First-principles data

crystal; space group; method; d_NN(Sn–O) [Å]
Sn₅O₆; P2₁/c; r2SCAN+rVV10; 2.06